Computed values

[r²SCAN+D3(BJ)-ATM] triclinic ordered Hf₀.₇₅Zr₀.₂₅O₂ (space group No. 1) (remark: doubtful: it includes the strain energy of another functional's geometry): energy of mixing from HfO2 and ZrO2 in the Pca21 structure = 0.108 meV/atom
[vdW-DF3-opt2] monoclinic ordered Hf₀.₅Zr₀.₅O₂ (space group No. 7): energy of mixing from HfO2 and ZrO2 in the Pca21 structure = 0.307 meV/atom